DFT results

formula	symmetry	case	method	remark	surface energy [J/m2]	measured
HAlO2	Pa-3	(001) surface, 4.8 Å film	MACE-MPA-0 (machine-learned potential)	-	0.3	HAlO2 (boehmite, Cmcm): mean surface energy = 0.5 J/m²
(010) SrCaSn surface	Pnma	10.3 Å thick layer	DFT-PBE	doubtful: it includes the strain energy of another functional's geometry	0.7	-
(110) anatase IrO2 surface	-	5.5 Å thick layer	DFT (LDA)	doubtful: it includes the strain energy of another functional's geometry	2.0	-
(100) MnP-type PdSi surface	-	8.3 Å thick layer	DFT-PBE	-	1.5	-
(010) NbVO5 surface	Cm	9.3 Å thick layer	DFT (LDA)	doubtful: it includes the strain energy of another functional's geometry	0.8	-
(110) TiSnS4 surface	Imma	7.5 Å thick layer	DFT (LDA)	doubtful: it includes the strain energy of another functional's geometry	0.4	-
(100) delta′-Ti2N surface	-	10.3 Å thick layer	DFT-PBEsol	-	2.1	-
(010) TiTaAl4 surface	Amm2	3.9 Å thick layer	DFT-r2SCAN	doubtful: it includes the strain energy of another functional's geometry	2.0	-
zinc-blende ZnS	F-43m	(110) surface, 13.3 Å film	Stillinger-Weber (force field)	-	1.2	-
(111) Ag surface	Fm-3m	21.5 Å thick layer	DFT (LDA)	doubtful: it includes the strain energy of another functional's geometry	1.1	Ag (Fm-3m): mean surface energy = 1.14 J/m² (crystal-vapor)
RuNiAl2	P4/mmm	(110) surface, 4.2 Å film	PET-OMat-S (machine-learned potential)	-	2.0	-
Hf2S	P63/mmc	(10-10) surface, 11.7 Å film	DFT-PBE	-	2.0	-
(010) Sr2CN2Cl2 surface	C2/m	6.3 Å thick layer	DFT-PBEsol	-	0.5	-
RuMo	R-3m	(11-20) surface, 6.9 Å film	PET-OMat-S (machine-learned potential)	-	2.5	-
(101) γ-TiAl surface	-	11.5 Å thick layer	PET-MAD-S 1.6 (machine-learned potential)	-	1.9	-
(001) ThPd surface	Pnma	14.5 Å thick layer	rVV10	doubtful: it includes the strain energy of another functional's geometry	1.6	-
(100) HfNi2Si2 surface	I4/mmm	7.4 Å thick layer	PW91	doubtful: it includes the strain energy of another functional's geometry	2.2	-
(0001) SnO2 surface	P3221	10.4 Å thick layer	DFT-PBEsol	-	0.6	-
(001) α-cristobalite SiO2 surface	-	12.4 Å thick layer	DFT-PBE	-	1.9	SiO2 (phase not stated): mean surface energy = 0.287 J/m²
Ta2WCN2	Amm2	(010) surface, 17.5 Å film	DFT-PBEsol	-	3.6	-
PtPdGeSi	Pmc21	(010) surface, 12.2 Å film	DFT-PBEsol	-	1.7	-
(11-20) InGaAsSb surface	P3m1	8.5 Å thick layer	PET-OMat-S (machine-learned potential)	-	0.2	-
(100) YRu2Si2 surface	I4/mmm	4.1 Å thick layer	DFT-PBE	doubtful: it includes the strain energy of another functional's geometry	2.2	-
Cd3S2Se	P3m1	(11-20) surface, 4.3 Å film	DFT (LDA)	doubtful: it includes the strain energy of another functional's geometry	0.4	-
(11-20) Ge3C surface	P3m1	7.3 Å thick layer	DFT-PBE	-	0.3	-
(100) tetragonal HfO2 surface	-	7.1 Å thick layer	optB88-vdW	doubtful: it includes the strain energy of another functional's geometry	1.5	-
(001) MnP-type WP surface	Pnma	12.5 Å thick layer	DFT-PBEsol	doubtful: it includes the strain energy of another functional's geometry	2.6	-
InTe	Fm-3m	(001) surface, 18.9 Å film	PW91	doubtful: it includes the strain energy of another functional's geometry	0.2	-
(001) TiW surface	P21/m	10.3 Å thick layer	DFT-r2SCAN	-	2.5	-
(10-10) hexagonal Laves phase ZrAl2 surface	-	9.2 Å thick layer	PET-MAD-S 1.6 (machine-learned potential)	-	1.8	-
(010) MnWSi2 surface	Amm2	4.5 Å thick layer	DFT-PBEsol	doubtful	2.7	-
(11-20) CsSbF6 surface	R-3	7.6 Å thick layer	DFT (LDA)	-	0.2	-